Q: What does r2SCAN give for InTi3N3 in P4/mmm (no spin)?
A: The formation energy is -1.46 eV atom⁻¹.

Q: What does r2SCAN give for O6 Re1 Sr2 Ti1 in I4/m?
A: The formation energy is -2.90 eV atom⁻¹.

Task: estimate the r2SCAN+rVV10 result for Cu1 O5 Sb1 Zr1 in P1̄.
Answer: formation energy -2.14 eV atom⁻¹

Q: What does r2SCAN+rVV10 give for SrSnO2 in Pbca?
A: The formation energy is -2.33 eV atom⁻¹.

Task: estimate the r2SCAN+rVV10 result for Al1 Mg1 O1 P1 in Pca2₁.
Answer: formation energy -1.76 eV atom⁻¹

Q: What does r2SCAN+U+rVV10 give for Bi1 Ga3 O6 in Pna2₁ (nonmagnetic calculation)?
A: The formation energy is -1.95 eV atom⁻¹.

Q: What does r2SCAN give for Cr1 La1 O6 Ru1 Sr1 in P2/c?
A: The formation energy is -2.60 eV atom⁻¹.

Q: What does r2SCAN+rVV10 give for Ag1 Fe5 Se2 in P4/mmm?
A: The formation energy is 0.08 eV atom⁻¹.